Calculated properties

## LiAlCl4 (lithium tetrachloroaluminate) (I-4)
r²SCAN results
E_form: -1.9 eV atom⁻¹